Na2LiFe3O6 (C2/m, No. 12) was studied in GGA-PBEsol (remark: doubtful: the cell and its end members may not have kept one structure), where its excess enthalpy over a mechanical mixture of R-3m NaFeO2 and R-3m LiFeO2 equals -19.15 meV atom⁻¹.